Calculated properties

Calculations on MgC2 (P42/mnm) with the RPA on formation and cohesion (on r2SCAN's orbitals) yield a cohesive energy E_coh from ACFDT-RPA of 5.01 eV/atom and a RPA-calculated E_form of 0.18 eV/atom. In experiments on MgC2 (P42/mnm), the formation enthalpy is 21 kcal/mol (298 K).
Calculations on Ba₈Mn₈O₂₃ (Cm, #8) with r2SCAN+U yield a total magnetic moment per atom of 0.00 μB per atom.
With the RPA on the bulk modulus (on r2SCAN's orbitals), we obtain for YRuB₂ (Pnma, #62) a bulk modulus in the random-phase approximation of 197 GPa.
Calculations on a (311)-oriented surface of half-Heusler TiPdSn (F4̄3m, #216) with r²SCAN (remark: may be polar) yield a surface energy γ of 1.66 J/m2.
With r²SCAN, we obtain for La₃Ag₄Sn₄ (Immm, #71) (without spin polarization) a shear modulus μ of 41.8 GPa and a Young's modulus E of 105 GPa.
With HSE, we obtain for La₃SnO₆ (R3̄, #148) a total magnetic moment per atom of 0.00 μB per atom.
Calculations on Nd2LuOs2 (Immm) with r²SCAN (remark: 4f moments left out) yield a total magnetic moment per atom of 0.00 μB per atom.
Calculations on HfZnGe2 (P4/nmm) with r²SCAN yield an enthalpy of formation of -0.35 eV/atom.
With HSE, we obtain for strontium hexahydroxocuprate(II) (P2₁/c, #14) a calculated band-gap energy of 4.39 eV.
With r²SCAN, we obtain for strontium nickel tungstate (P2₁/c, #14) a total magnetic moment per atom of 0.00 μB per atom.
With r²SCAN, we obtain for BaMoTeO₅F₂ (P2₁/c, #14) a shear modulus μ of 21 GPa and a Young's modulus E of 54 GPa.
With OFR2, we obtain for SrAuAl₆ (P4/mmm, #123) an enthalpy of formation of -0.34 eV/atom.